gaseous HfF4(OH2), name: aquatetrafluorohafnium
functional: binary-encounter-Bethe (BEB) theory on G0W0 levels//ωB97X-D3(BJ)
remark: not checked against measurements
maximum total ionisation cross section by electron impact: 10.8 Å²
incident electron energy at maximum ionization cross section: 110 eV

bare Al(111), surface Al atom (bonded to 8 Al, and to F of the adsorbate; 0.4 Å above the adsorbate-free surface's top heavy atom) beside reacted NF3 (split into N (on Al) and 3 × F (on Al)), coverage 0.91 per nm²
functional: RPBE ΔSCF on r2SCAN+rVV10 geometries
remark: its lab check passed, but had no case like this; other products may be lower
Al 2p3/2 BE (vs. EF, one-point calibration to experiment): 73.19 eV
aluminum 2p3/2 core-electron binding energy shift (ΔCEBE) from the same level in the substrate: 0.55 eV